Simulation summary

[PBE] AlMn₃C in Pm3̄m, P = 2.5 GPa: DOS near EF (about ±0.2 eV) = 0.754 states/eV per atom, spin polarisation of the electronic states near the Fermi level = -41.56 %, largest on-site spin moment = 1.210 μ_B [experimental value: AlMn3C (perovskite type, Pm-3m) at ambient pressure: ordered moment 1.25 μB (for Mn)]
[r2SCAN] ordered Zr₀.₂₅Ti₀.₇₅Si in P2₁/m: mean atomic volume = 16 A^3/atom
[PBE] hcp Mg, (101̄0) in-plane biaxial strain of +3%: min. optical phonon freq. at Γ (imag. as negative) = 116.5 1/cm
[PBE+rVV10L] ordered Sc₀.₈Ga₀.₂N in R3̄m: hole effective mass (harmonic mean over directions) = 0.627 m₀